crystal & space group & functional & result \\
\hline
TiNb$_{4}$C$_{4}$ & C2/m & r²SCAN & formation energy per atom -0.77 eV/atom \\
ZnIn$_{2}$GeN$_{4}$ & I$\bar{4}$2m & Boltzmann equation in r²SCAN & Wigner coherence term as a fraction of the total lattice thermal conductivity at 300 K (r2SCAN, Boltzmann transport) 0.37 %; r2SCAN Boltzmann-transport lattice thermal conductivity anisotropy (highest/lowest direction) at 300 K 1.00; minimum over directions of the lattice thermal conductivity κ$_{l}$ at 300 K from r2SCAN Boltzmann transport 38.90 W/(m·K); average relative linewidth ⟨Γ/ω⟩ at 300 K from the r2SCAN phonon Boltzmann equation 0.76 %; lattice thermal conductivity (κ$_{xx}$ + κ$_{yy}$ + κ$_{zz}$)/3 at 300 K (r2SCAN, BTE) 38.91 W/(m·K); isotropically averaged lattice contribution to the thermal conductivity for a crystallite size of 20 nm at 300 K (DFT, r2SCAN) 6.27 W/(m·K) \\